{"compound": "tetragonal cadmium diphosphide", "method": "r2SCAN", "pressure dependence ∂νi/∂P of the highest-frequency vibration [cm-1/GPa]": 6.3, "mode gamma of the highest-energy phonon": 0.84, "γ_min for phonon modes with ω ≥ 50 cm-1": -0.8, "B0 [GPa]": 62}
{"compound": "HgSbAs", "space_group": "R3m", "method": "r2SCAN+rVV10", "pressure dependence ∂νi/∂P of the highest-frequency vibration [cm-1/GPa]": -12.9, "mode gamma of the highest-energy phonon": -0.75, "γ_min for phonon modes with ω ≥ 50 cm-1": -0.75, "B0 [GPa]": 14}